monoclinic O2Zr, Ga_Zr–Si_Zr complex, charge 0, spin 1/2, about C1 symmetry, nucleus: Zr with 7 O at 2.04 to 2.36 Å, 2.16 Å from the atom with the most spin / PBEsol on HSE06 geometries (remark: a lower, rearranged state exists) / quadrupolar coupling constant of ⁹¹Zr: 27.9 MHz / spin-up minus spin-down electron count in the atom's Voronoi cell: -0.003 electrons